compound & space group & case & functional & remark & surface energy [J m⁻²] \\
\hline
PtPd2Ag6 & C2/m & (100) surface, 16.9 Å film & PBEsol & - & 1.45 \\
Co6BSn2 & Fm-3m & (111) surface, 17.2 Å film & SevenNet-0 (machine-learned potential) & - & 1.38 \\
Pb4S3Se & P21/m & (001)-oriented surface, d_slab = 11.9 Å & MS0 & doubtful: it includes the strain energy of another functional's geometry & 0.17 \\
PtSbSe & Pmn21 & (010) surface, 10.3 Å film & HSEsol & doubtful: it includes the strain energy of another functional's geometry & 1.42 \\
Ca3Ir2Zn3 & Cmcm & (001) surface, 22.2 Å film & PBEsol & - & 0.96 \\
Mn3Co & I4/mmm & (100)-oriented surface, d_slab = 6.9 Å & PBEsol & doubtful & 3.53 \\
CsCrTe2 & R-3m & (11-20)-oriented surface, d_slab = 8.3 Å & HSEsol & doubtful: it includes the strain energy of another functional's geometry & 0.37 \\
Zn3Sb2 & P-1 & (100)-oriented surface, d_slab = 12.7 Å & HSE06 & doubtful: it includes the strain energy of another functional's geometry & 0.32 \\
RuZn2Si & P63/mmc & (10-10)-oriented surface, d_slab = 6.9 Å & r2SCAN+SOC & - & 1.93 \\
Tl3Cd2I7 & Pbam & (010)-oriented surface, d_slab = 7.4 Å & PBEsol & - & 0.12 \\
CoNiGe & P-62m & (10-10)-oriented surface, d_slab = 5.7 Å & HSE06 & doubtful: it includes the strain energy of another functional's geometry & 0.49 \\
Cs2MnSnTe4 & Fddd & (001) surface, 12.7 Å film & SevenNet-0 (machine-learned potential) & - & 0.06 \\
IrNiSn4 & P4/mmm & (101)-oriented surface, d_slab = 7.2 Å & PBEsol & - & 0.78 \\
Cr2Rh3 & I4/mmm & (101)-oriented surface, d_slab = 7.8 Å & PET-OMat-S (machine-learned potential) & - & 2.48 \\
SrZn2Sn2 & P21/m & (010)-oriented surface, d_slab = 9.0 Å & PET-OMAD-S (machine-learned potential) & - & 0.63 \\
Cd3S2Te & Imm2 & (100)-oriented surface, d_slab = 8.5 Å & PBEsol & - & 0.33 \\